Calculations on near-interface oxygen vacancy in a-Al2O3/a-In3GaZn2O8 (distance to interface 1 = 3.9 Å, in a-In3GaZn2O8, nearest neighbors 1 × Ga, 2 × In, 1 × Zn) with HSE06 (remark: one site in one model; one charge is only metastable; the glass itself may hold the carrier; the defect moves or rebonds away from this site; not converged with the cell's size; a lower structure may be missing; this method missed its lab check) yield a transition level above valence band of amorphous In3GaZn2O8 (+2/0) of 2.85 eV, a transition level below conduction band of amorphous In3GaZn2O8 (+2/0) of -0.59 eV, a transition level above valence band of amorphous Al2O3 (+2/0) of 2.70 eV and a transition level below conduction band of amorphous Al2O3 (+2/0) of 2.73 eV.

With r²SCAN, we obtain for an O vacancy near the interface of amorphous HfO2 on amorphous In3GaZn2O8 (6.6 Å into the amorphous In3GaZn2O8 from interface 2, at a site bonded to 1 Ga + 1 In + 1 Zn) (remark: one site in one model; a metastable level in HSE06; the glass itself may hold the carrier; the defect moves or rebonds away from this site; a nearby site is lower; a lower state of another sort isn't counted; the same calculation in HSE06 missed its lab check) a transition level above valence band of amorphous In3GaZn2O8 (+1/0) of 0.40 eV.